Computed values

Q: What does HSE06 give for antisite tantalum on the indium sublattice (TaIn) in double perovskite Ba2InTaO6?
A: The transition level above valence band (+2/+1) is 4.65 eV, the transition level below conduction band (+2/+1) is 1.23 eV, the transition level above valence band (+1/0) is 4.82 eV, the transition level below conduction band (+1/0) is 1.06 eV, the transition level above valence band (0/-1) is 4.91 eV and the transition level below conduction band (0/-1) is 0.97 eV.